DFT-HSE06 predicts that Hf₅Ti₃W₆ (Pm) (remark: doubtful: it includes the strain energy of another functional's geometry) has a formation energy of 0.18 eV/atom.
vdW-DF3-opt1 gives MgPbS₂ (Pmc2₁) a formation energy of -1.01 eV/atom.
DFT (LDA) gives Pb₂BiNbO₆ (C2/m) (remark: doubtful: it includes the strain energy of another functional's geometry) a formation energy of -1.95 eV/atom.
DFT-HSE06 predicts that Mn2Fe4CoNi5 (Pmm2) (remark: doubtful: it includes the strain energy of another functional's geometry) has a formation energy of 0.02 eV/atom.
DFT-r2SCAN predicts that Ti2MnPt2CuSn2 (P-4m2) (remark: doubtful) has a formation energy of -0.47 eV/atom.
TPSS gives VO₂ (Pa3̄) (remark: doubtful: it includes the strain energy of another functional's geometry) a formation energy of -2.16 eV/atom. In the lab, VO2 (P21/c) shows a formation enthalpy of -715.5 kJ/mol (298 K).
MACE-MPA-0 (machine-learned potential) predicts that HfZrSeS₅ (Pm) (remark: doubtful: it includes the strain energy of another functional's geometry) has a formation energy of -1.17 eV/atom.
MACE-MPA-0 (machine-learned potential) predicts that PdSe (P6₃/mmc) has a formation energy of -0.26 eV/atom.
DFT-r2SCAN gives RbMnSe₂ (C2/c) (remark: doubtful: it includes the strain energy of another functional's geometry) a formation energy of -1.01 eV/atom.
DFT-HSE06 gives AuHg₄ (I4/m) a formation energy of 0.09 eV/atom.
MACE-MPA-0 (machine-learned potential) gives LaIrSbO₆ (P3̄1c) a formation energy of -1.99 eV/atom.
PET-OMat-S (machine-learned potential) gives Cu₂Ni₃Sn₂ (C2/m) a formation energy of 0.07 eV/atom.
DFT-r2SCAN predicts that Ni₂Mo₂Si₃Ge (P4mm) has a formation energy of -0.08 eV/atom.
SevenNet-0 (machine-learned potential) predicts that Y₃C₂ (R3̄m) has a formation energy of -0.36 eV/atom.
PET-OMat-S (machine-learned potential) gives K₂AuAgTe₂ (C2/m) a formation energy of -0.65 eV/atom.
PET-OMAD-S (machine-learned potential) predicts that Zr₄RuN₄ (I4/m) has a formation energy of -1.50 eV/atom.
PET-MAD-S 1.6 (machine-learned potential) gives La2HfRh4Ge3 (P-4m2) a formation energy of -0.99 eV/atom.
TM predicts that Cd₂Pb₂Sb₃P (C2) (remark: doubtful: it includes the strain energy of another functional's geometry) has a formation energy of 0.21 eV/atom.
r2SCAN+rVV10 predicts that Sc₄RhCo₂Hg (R3̄m) (remark: doubtful: it includes the strain energy of another functional's geometry) has a formation energy of -0.52 eV/atom.
DFT-r2SCAN predicts that ZrTiCo₂ (P4/mmm) (P4/mmm-ordered, unlike-pair fraction 67%) has a formation energy of -0.35 eV/atom.
DFT-r2SCAN predicts that Y₂In₂Ge₂N (I4/mmm) has a formation energy of -0.48 eV/atom.
DFT-HSE06 gives LiGeBiSe₃ (P3m1) a formation energy of -0.55 eV/atom.
DFT-r2SCAN gives In₂Ti₂Al₃Sb₇ (R3m) a formation energy of -0.17 eV/atom.
rev-vdW-DF2 gives RuTeCl (P-1) (P-1 order with 62% unlike pairs) a formation energy of -0.23 eV/atom.
DFT (LDA) predicts that Al3B5N8 (P-6m2) (remark: doubtful: it includes the strain energy of another functional's geometry) has a formation energy of -0.73 eV/atom.
RPA@r2SCAN predicts that Sc2AsSb (R-3m) has a formation energy of -1.26 eV/atom.
r2SCAN+D3(BJ) predicts that C₆H₈P₂ (P2₁/c) (remark: doubtful: the cell isn't fully relaxed) has a formation energy of 0.00 eV/atom.
DFT (LDA) gives Mg₂TaSe₃ (P3̄m1) a formation energy of -0.80 eV/atom.
RPA@r2SCAN predicts that A15 Ta₃Au (Pm3̄n) (remark: doubtful: it includes the strain energy of another functional's geometry) has a formation energy of -0.03 eV/atom.
DFT-r2SCAN gives GaAl₄N₂As₃ (R3m) a formation energy of -0.49 eV/atom.
DFT-HSE06 predicts that CdHgSn₂S₄ (I4̄2m) (remark: doubtful: it includes the strain energy of another functional's geometry) has a formation energy of -0.23 eV/atom.
r2SCAN-L predicts that Sn₃Ge₅Se₈ (Cm) (remark: doubtful: it includes the strain energy of another functional's geometry) has a formation energy of -0.24 eV/atom.